Simulation summary

Task: estimate the r²SCAN result for Mg3Rh [P63cm].
Answer: theoretical band-gap energy 0.0 eV